Calculated properties

[SevenNet-0 (machine-learned potential)] O2S3Sb2Sr2 (space group C2/m), V_O[0] center, relative to the pure elements, supercell of 27 atoms: formation energy = 3.5 eV